Simulation summary

- orthorhombic TiPd martensite, substitutional Co on the Pd site, with 25% cobalt: HSEsol density of states within about 0.4 eV of the Fermi energy 0.682 states/eV per atom
- Hf2GaAs3 (space group #115), substitutional Al on the Ga site, site fraction 1/8: GGA-PBEsol density of states within about 0.4 eV of the Fermi energy 0.341 states/eV per atom
- Ru3PtPd2Si3 (space group Pm), neutral Ru vacancy (next to 3 Pd, 2 Pt, 3 Ru and 5 Si), 36-atom cell: r2SCAN+rVV10 density of states within about 0.4 eV of the Fermi energy 0.602 states/eV per atom
- L12 zirconium trialuminide (space group #221), substitutional Hf on the Zr site, site fraction 1/8: optB88-vdW density of states within about 0.4 eV of the Fermi energy 0.424 states/eV per atom
- CaPt2GaSi (space group #67): HSE12s density of states within about 0.4 eV of the Fermi energy 0.445 states/eV per atom
- Ti8Ge4AlSnPb2 (space group #12): AM05 density of states within about 0.4 eV of the Fermi energy 0.638 states/eV per atom
- PdNi3GeSi3 (space group #6), neutral vacant Pd site, periodic cell with 32 atoms: r²SCAN density of states within about 0.4 eV of the Fermi energy 0.295 states/eV per atom
- PtPd4Se8 (space group R-3m), neutral Pd vacancy (site 2 of 2), 52-atom cell: r²SCAN density of states within about 0.4 eV of the Fermi energy 0.403 states/eV per atom
- ordered Cs0.5Na0.5CdSb (space group #164), substitutional Bi on the Sb site, site fraction 1/8: LDA density of states within about 0.4 eV of the Fermi energy 0.152 states/eV per atom
- CoNi2Sn4 (space group R-3m): revTPSS density of states within about 0.4 eV of the Fermi energy 0.556 states/eV per atom
- ordered Hf1.5Zr1.5C2N (space group #164), neutral vacant Hf site (next to 6 C), periodic cell with 36 atoms: vdW-DF2 density of states within about 0.4 eV of the Fermi energy 0.196 states/eV per atom
- Ti2Nb2CN3 (space group #99), substitutional S on the N site (site 3 of 3), site fraction 1/12: LDA density of states within about 0.4 eV of the Fermi energy 0.437 states/eV per atom
- V6RhCu (space group Pm-3), neutral O interstitial, 32-atom cell: r2SCAN+D3(BJ) density of states within about 0.4 eV of the Fermi energy 0.971 states/eV per atom
- PtPb2 (space group #140): GGA-PBEsol density of states within about 0.4 eV of the Fermi energy 0.485 states/eV per atom
- SrMg9Y2 (space group R-3m), neutral Sr vacancy, 48-atom cell: r²SCAN density of states within about 0.4 eV of the Fermi energy 0.774 states/eV per atom
- Ti2GaC MAX phase (space group #194), substitutional Fe on the Ga site, site fraction 1/8: GGA-PBEsol density of states within about 0.4 eV of the Fermi energy 0.521 states/eV per atom, spin polarisation in the vicinity of the Fermi level -6.02 %, max. atomic spin moment ms 2.438 Bohr magnetons